formula  case  method  result
gaseous Al(SH)3  name: tris(sulfanyl)aluminium  ωB97M-V//ωB97X-D3(BJ)  S 3p character of the orbital vacated on vertical ionization 99 %; r_rms of the orbital vacated on vertical ionisation 2.2 angstrom
gaseous B(SH)3  name: tris(sulfanyl)borane  ωB97M-V//ωB97X-D3(BJ)  S 3p character of the orbital vacated on vertical ionization 99 %; r_rms of the orbital vacated on vertical ionisation 2.0 angstrom
gaseous SbCl2(SH)  name: dichloro(sulfanyl)antimony  ωB97M-V//ωB97X-D3(BJ)  S 3p character of the orbital vacated on vertical ionization 89 %; Cl 3p character of the orbital vacated on vertical ionization 9 %; r_rms of the orbital vacated on vertical ionisation 1.6 angstrom
gaseous SI  name: sulfur monoiodide  ωB97M-V//ωB97X-D3(BJ)  S 3p character of the orbital vacated on vertical ionization 68 %; I 5p character of the orbital vacated on vertical ionization 32 %; r_rms of the orbital vacated on vertical ionisation 1.8 angstrom